{"compound": "SrTaO3", "space_group": "I4/mcm", "method": "DFT (r2SCAN)", "volume per atom [Å^3/atom]": 13.1}
{"compound": "CsAg2TlSe2", "space_group": "#164", "method": "GAM", "volume per atom [Å^3/atom]": 33.4}